Simulation summary

PBEsol on HSE06 geometries predicts that technetium substituting for hafnium in baddeleyite-type HfO2 (charge -2, spin 1/2, about C1 symmetry, nucleus: O with 3 Hf at 2.08 to 2.12 Å, 2.66 Å from the atom with the most spin) has a ¹⁷O hyperfine coupling (Axx + Ayy + Azz)/3 of -33.4 MHz, an anisotropic ¹⁷O hyperfine coupling constant b (A∥ = a + 2b) of -6.69 MHz, an electric quadrupole interaction constant eQV_zz/h of O-17 of 1.04 MHz and a Voronoi atomic spin population ρ of 0.050 electrons.